Mg3Ru3Ga2B in P-62m, neutral Mg-on-Ru antisite, 27-atom cell / r2SCAN / maximum host-atom displacement 0.189 angstrom